Calculated properties

compound; system; theory; remark; total outer-water charge (IAO) [e]
[Au(NH3)3(OH)]²⁺(aq); S = 0 state in square-planar geometry; ωB97M-V/SMD//B3LYP-D4 with 12 explicit outer waters; -; 0.29
[Fe(C4H5O6)(H2O)4]²⁺(aq); "octahedral, sextet, ligand bound by 1 alcohol OH and 1 carboxyl O, protonated at alcohol O, carboxyl O and coordinated alcohol O; ligand, in any protonation state: L-tartrate"; ωB97M-V/SMD//B3LYP-D4 with 12 explicit outer waters; -; 0.76
aqueous [Cd(C2H8N2)(H2O)4]²⁺; "octahedral, singlet, ligand bound by 2 amine N; ligand, in any protonation state: ethylenediamine"; ωB97M-V/SMD//B3LYP-D4 with 12 explicit outer waters; -; 0.38
aqueous [Co(N2H4)(H2O)5]²⁺; "octahedral, quartet, ligand bound by 1 amine N; ligand, in any protonation state: hydrazine"; ωB97M-V/SMD//B3LYP-D4 with 12 explicit outer waters; -; 0.37
Au(SO3)(H2O)⁻ (aq); "linear, singlet, ligand bound by 1 S; ligand, in any protonation state: sulfite"; ωB97M-V/SMD//B3LYP-D4 with 12 explicit outer waters; -; -0.24
TeCl5⁻ (aq); square pyramidal, singlet; ωB97M-V/SMD//B3LYP-D4 with 12 explicit outer waters; -; -0.15
aqueous [Ce(NO3)(H2O)7]²⁺; "square antiprismatic, doublet, ligand bound by 1 O; ligand, in any protonation state: nitrate"; ωB97M-V/SMD//B3LYP-D4 with 12 explicit outer waters; -; 0.45
aqueous-phase [Au(C3H4N2)(H2O)]+; "linear, singlet, ligand bound by 1 ring N, protonated at ring N; ligand, in any protonation state: pyrazole"; ωB97M-V/SMD//B3LYP-D4 with 12 explicit outer waters; -; 0.26
[SnF3(OH)]²⁻(aq); singlet, see-saw structure; ωB97M-V/SMD//B3LYP-D4 with 12 explicit outer waters; -; -0.60
aqueous-phase [Co(NO3)(H2O)5]+; "octahedral, quartet, ligand bound by 1 O; ligand, in any protonation state: nitrate"; ωB97M-V/SMD//B3LYP-D4 with 12 explicit outer waters; -; 0.35
aqueous [Zn(C2H7O7P2)(H2O)4]⁺; "octahedral, singlet, ligand bound by 2 phosphoryl O, protonated at alcohol O and phosphoryl O ×3; ligand, in any protonation state: 1-hydroxyethane-1,1-diphosphonate"; ωB97M-V/SMD//B3LYP-D4 with 12 explicit outer waters; -; 0.47
aqueous [In(C2H7NO)2(H2O)2]³⁺; "octahedral, singlet, ligand bound by 2 alcohol OH and 2 amine N, protonated at coordinated alcohol O ×2; ligand, in any protonation state: ethanolamine"; ωB97M-V/SMD//B3LYP-D4 with 12 explicit outer waters; -; 0.55
[Ge(C2O4)(OH)2(H2O)2] (solvent: water); "octahedral, singlet, ligand bound by 2 carboxyl O; ligand, in any protonation state: oxalate"; ωB97M-V/SMD//B3LYP-D4 with 12 explicit outer waters; -; 0.23
aqueous [CeF3(OH)(H2O)2]⁻; trigonal prismatic, doublet; ωB97M-V/SMD//B3LYP-D4 with 12 explicit outer waters; -; -0.33
[Ru(C2HO4)(H2O)5]²⁺(aq); "octahedral, doublet, ligand bound by 1 carboxyl O, protonated at carboxyl O; ligand, in any protonation state: oxalate"; ωB97M-V/SMD//B3LYP-D4 with 12 explicit outer waters; a structure keeps a stray imaginary mode; 0.90
[WO3F(OH)]²⁻(aq); trigonal-bipyramidal geometry, singlet state; ωB97M-V/SMD//B3LYP-D4 with 12 explicit outer waters; -; -0.50
[WO2(C3H2O4)(OH)2]²⁻(aq); "octahedral, singlet, ligand bound by 2 carboxyl O; ligand, in any protonation state: malonate"; ωB97M-V/SMD//B3LYP-D4 with 12 explicit outer waters; -; -0.34
aqueous [Ta(O2)(OH)4(H2O)]⁻; "pentagonal bipyramidal, singlet, ligand bound by 2 O; ligand, in any protonation state: peroxide"; ωB97M-V/SMD//B3LYP-D4 with 12 explicit outer waters; -; -0.28
aqueous [TeO2(HO2)(OH)3]²⁻; "octahedral, singlet, ligand bound by 1 O, protonated at O; ligand, in any protonation state: peroxide"; ωB97M-V/SMD//B3LYP-D4 with 12 explicit outer waters; -; -0.57
[RuF(OH)4(H2O)]²⁻(aq); octahedral, S = 1/2; ωB97M-V/SMD//B3LYP-D4 with 12 explicit outer waters; -; -0.76
[Ga(CH3S)(H2O)5]²⁺(aq); "octahedral, singlet, ligand bound by 1 thiol S; ligand, in any protonation state: methanethiolate"; ωB97M-V/SMD//B3LYP-D4 with 12 explicit outer waters; -; 0.68
aqueous [Pt(C2H3O2)(H2O)3]⁺; "square planar, singlet, ligand bound by 1 carboxyl O; ligand, in any protonation state: acetate"; ωB97M-V/SMD//B3LYP-D4 with 12 explicit outer waters; -; 0.42
aqueous-phase [Ni(C4H5O6)(H2O)4]+; "octahedral, triplet, ligand bound by 1 alcohol OH and 1 carboxyl O, protonated at alcohol O, carboxyl O and coordinated alcohol O; ligand, in any protonation state: L-tartrate"; ωB97M-V/SMD//B3LYP-D4 with 12 explicit outer waters; -; 0.38
aqueous-phase [Cu(NO3)(H2O)5]+; "octahedral, doublet, ligand bound by 1 O; ligand, in any protonation state: nitrate"; ωB97M-V/SMD//B3LYP-D4 with 12 explicit outer waters; -; 0.40